Simulation summary

interstitial H in amorphous In-Al-Zn oxide (In:Al:Zn = 3:1:2), 154-atom sample no. 3 by HISS + transition-state theory with r2SCAN prefactors (remark: a learned potential made the glass; the activation energy is too high, to judge by measurements on In-Ga-Zn oxides) => log10 D (cm²/s) at 100 °C, q = +1 -22.1, log10 D (cm²/s) at 200 °C, q = +1 -17.5, log10 D (cm²/s) at 300 °C, q = +1 -14.5, log10 D (cm²/s) at 400 °C, q = +1 -12.4
amorphous In-Ga-O with In:Ga = 2:1, In atom (bonded to 6 O; 2.47 Å from the defect) at an O vacancy (charge 0; the missing O was bonded to 4 In; nearest metals In at 1.8 Å, In at 1.9 Å, In at 2.4 Å, In at 2.5 Å and Ga at 3.5 Å) by LAK on r2SCAN geometries (remark: such values missed their lab check, which had only other elements; a learned potential made the glass) => quadrupole coupling constant C_Q of ¹¹⁵In 255 MHz